DFT results

r²SCAN+D3(BJ) run on hexagonal HgP₂ (P6₃/mmc), ε_biax = +3% in the (0001) plane finished: strain energy Es = 16.12 meV per atom, ⟨σ∥⟩ (tension positive) = 3.658 GPa
DFT-PBEsol run on monoclinic Pt₂SnTiS₈ (C2/m), under uniaxial strain of +1.6% in the [001] direction finished: strain energy Es = 1.006 meV per atom, σ (uniaxial, tension positive) = 1.063 GPa
PET-MAD-S 1.6 (machine-learned potential) run on trigonal HfMgN₂ (P3m1), ε_biax = -0.5% in the (112̄0) plane finished: strain energy Es = 0.761 meV per atom, ⟨σ∥⟩ (tension positive) = -1.959 GPa
DFT-PBEsol run on La3Cu3Bi4 (I-43d), +1% uniaxial strain along [110] finished: strain energy Es = 0.867 meV per atom, σ (uniaxial, tension positive) = 1.145 GPa
rigid-ion Morse (force field) run on ZnSiO3 (R32), -1% biaxial strain in the (0001) plane finished: strain energy Es = 2.769 meV per atom, ⟨σ∥⟩ (tension positive) = -5.040 GPa
DFT-r2SCAN run on Li2HPS4 (P1), -3% uniaxial strain along [100], other dimensions held finished: strain energy Es = 2.674 meV per atom, σ (uniaxial, tension positive) = -1.319 GPa
PET-OMat-S (machine-learned potential) run on orthorhombic AuCuSc₄Hf₂ (Pmmm), shear strain of +4.5% between the [010] and [001] directions finished: strain energy Es = 7.159 meV per atom, shear stress τ = 2.452 GPa
PET-OMat-S (machine-learned potential) run on tetragonal Fe₃B (I4̄2m), ε_biax = -3% in the (001) plane finished: strain energy Es = 18.59 meV per atom, ⟨σ∥⟩ (tension positive) = -10.76 GPa
DFT-r2SCAN run on TiZnAl (P63/mmc), +1% uniaxial strain along [1-100] finished: strain energy Es = 0.971 meV per atom, σ (uniaxial, tension positive) = 2.005 GPa
MACE-MPA-0 (machine-learned potential) run on trigonal Co₂IrTi₃ (P3̄m1), under uniaxial strain of +3% in the [11̄00] direction finished: strain energy Es = 4.360 meV per atom, σ (uniaxial, tension positive) = 3.322 GPa
GFN1-xTB (tight binding) run on BC8 Si, under uniaxial strain of +3.6% in the [001] direction finished: strain energy Es = 9.795 meV per atom, σ (uniaxial, tension positive) = 4.258 GPa
PET-MAD-S 1.6 (machine-learned potential) run on tetragonal Al₁₂Pt₃Co (P4/mmm), ε_biax = -2.25% in the (001) plane finished: strain energy Es = 11.70 meV per atom, ⟨σ∥⟩ (tension positive) = -6.176 GPa
SCAN+rVV10 run on tetragonal TaP (I4₁md), +2% strain along [001], no Poisson relaxation finished: strain energy Es = 5.223 meV per atom, σ (uniaxial, tension positive) = 5.676 GPa
DFT-r2SCAN run on tetragonal ordered GaAs₀.₄Sb₀.₆ (I4̄m2), under uniaxial strain of +1.6% in the [110] direction finished: strain energy Es = 1.457 meV per atom, σ (uniaxial, tension positive) = 1.189 GPa
DFT-r2SCAN run on rhombohedral IrO₃ (R3̄c), ε_biax = +2% in the (112̄0) plane (remark: doubtful) finished: strain energy Es = 7.696 meV per atom
SevenNet-l3i5+D3(BJ) (machine-learned potential) run on monoclinic ZnCu₂GeS₂Te₂ (C2), ε_biax = -1.2% in the (001) plane finished: strain energy Es = 1.591 meV per atom, ⟨σ∥⟩ (tension positive) = -0.955 GPa
CHGNet 0.3.0 (machine-learned potential) run on monoclinic Ag₂Mn₃Ir (Pm), ε_biax = -3% in the (001) plane (remark: doubtful) finished: strain energy Es = 8.583 meV per atom, ⟨σ∥⟩ (tension positive) = -2.411 GPa
DFT-r2SCAN run on orthorhombic ZrSrO₃ (Pnma), ε_biax = +1% in the (100) plane finished: strain energy Es = 2.581 meV per atom, ⟨σ∥⟩ (tension positive) = 2.931 GPa
revTPSS run on In2GaAlN4 (Amm2), +0.5% uniaxial strain along [100] finished: strain energy Es = 0.153 meV per atom, σ (uniaxial, tension positive) = 0.971 GPa
r²SCAN+D3(BJ) run on monoclinic Bi₃SbSeTe₅ (Pm), (001) biaxial strain, ε∥ = +1%, ε⊥ = 0 finished: strain energy Es = 1.804 meV per atom, ⟨σ∥⟩ (tension positive) = 0.869 GPa
DFT-r2SCAN run on orthorhombic ordered GaTe₀.₅Se₀.₅ (Ima2), ε_biax = +3% in the (001) plane finished: strain energy Es = 6.825 meV per atom, ⟨σ∥⟩ (tension positive) = 1.157 GPa
DFT-PBEsol run on BaCuO2 (Cmmm), +0.8% uniaxial strain along [010] finished: strain energy Es = 0.649 meV per atom, σ (uniaxial, tension positive) = 1.723 GPa
r²SCAN-L run on orthorhombic Ti₃TaC₂Ge₂ (Pmm2), under uniaxial strain of +1.6% in the [001] direction finished: strain energy Es = 2.519 meV per atom, σ (uniaxial, tension positive) = 3.903 GPa
PET-OMAD-S (machine-learned potential) run on Pb2CdSn3S6 (C2/m), -2% uniaxial strain along [100] finished: strain energy Es = 2.239 meV per atom, σ (uniaxial, tension positive) = -1.480 GPa
PET-OMat-S (machine-learned potential) run on MgV2O5 (Cmcm), -2.4% uniaxial strain along [001] finished: strain energy Es = 2.431 meV per atom, σ (uniaxial, tension positive) = -2.457 GPa
rVV10 run on trigonal Ni₂Fe₇ (P3̄m1), ε_biax = +3.6% in the (0001) plane finished: strain energy Es = 34.35 meV per atom, ⟨σ∥⟩ (tension positive) = 12.22 GPa
EAM (force field) run on tetragonal CoMo₂ (I4/mcm), under uniaxial strain of -2.25% in the [110] direction finished: strain energy Es = 8.417 meV per atom, σ (uniaxial, tension positive) = -8.350 GPa
DFT-r2SCAN run on rhombohedral ordered Sn₀.₄Ge₀.₆S₀.₂Se₀.₈ (R3m), (101̄0) biaxial strain, ε∥ = +2.4%, ε⊥ = 0 finished: strain energy Es = 6.149 meV per atom, ⟨σ∥⟩ (tension positive) = 1.678 GPa
GFN1-xTB (tight binding) run on tetragonal ordered Ga₀.₅Al₀.₅As (P4̄m2), shear strain of +1.8% between the [100] and [001] directions finished: strain energy Es = 0.861 meV per atom, shear stress τ = 0.670 GPa
DFT-PBEsol run on monoclinic LiAs₃O₈ (C2/m), ε_biax = +1.5% in the (001) plane finished: strain energy Es = 3.228 meV per atom, ⟨σ∥⟩ (tension positive) = 3.213 GPa
PET-MAD-S 1.6+D3(BJ) (machine-learned potential) run on laitakarite (Bi4Se3) (R-3m), +2.4% uniaxial strain along [11-20] finished: strain energy Es = 1.850 meV per atom, σ (uniaxial, tension positive) = 0.786 GPa
SCAN run on MgZnS2 (P-4m2), -0.75% biaxial strain in the (001) plane finished: strain energy Es = 0.763 meV per atom, ⟨σ∥⟩ (tension positive) = -0.680 GPa